DFT results

Compound & Symmetry & Method & Remark & Electron band mass [m_0] \\
\hline
As1 P1 S6 Sn2 & R3 & mBEEF & doubtful & 0.51 \\
Br2 Ca1 Zn1 & R3̄m & LDA & - & 0.34 \\
Al2 Se5 & C2/m & r²SCAN+rVV10 & - & 0.28 \\
KCuCl2 & I-42d & MS1 & - & 0.41 \\
S1 Se1 Sn1 Sr1 & Pmm2 & r2SCAN & - & 0.31 \\
Cu2 S1 Si1 Te3 Zn1 & Cm & r2SCAN & - & 0.25 \\
SnPb3S8 & R-3 & OFR2 & doubtful: the gap is so narrow that the bands may be inverted & 0.72 \\
ordered BeCl₁.₅I₀.₅ & Cm & LDA & - & 0.63 \\
ordered SiS₀.₅Se₁.₅ & Cm & rVV10 & - & 0.63 \\
Ba1 O7 Sr1 V2 & C2 & rev-vdW-DF2 & doubtful & 3.08 \\
Ag1 As1 Lu2 Se2 & I4̄m2 & PBEsol & - & 0.86 \\
NaLiS & F-43m & r2SCAN & - & 0.37 \\
I6 Nb1 O2 Ta1 & Cm & HSE06+D3(BJ) & doubtful & 3.54 \\
Cd2PbSe2S2 & Fmm2 & PBEsol & doubtful: the gap is so narrow that the bands may be inverted & 0.06 \\
Al3 As1 P2 & Pmn2₁ & r2SCAN & doubtful & 0.32 \\
Ag1 F6 K1 & R3̄m & SCAN+rVV10 & doubtful & 2.45 \\